Simulation summary

At the r²SCAN+rVV10 level, KNaPaCl6 in P-31c shows a sizes of spin moments (with spin-orbit coupling, Pa) of 0.86 μB and a net spin moment (with spin-orbit coupling) of 0.93 μB per formula unit.

According to r²SCAN+rVV10, Ba2U(SH)S4 in Cmc2_1 has a sizes of spin moments (with spin-orbit coupling, U) of 1.03 μB.

According to DFT (r2SCAN), Co5Ir in C2/m has a sizes of spin moments (with spin-orbit coupling, Co) of 2.09 μB, a sizes of spin moments (with spin-orbit coupling, Ir) of 0.80 μB and a net spin moment (with spin-orbit coupling) of 10.73 μB per formula unit.

At the DFT (r2SCAN) level, AcAlRuO6 in P-31c shows a sizes of spin moments (with spin-orbit coupling, Ru) of 1.00 μB.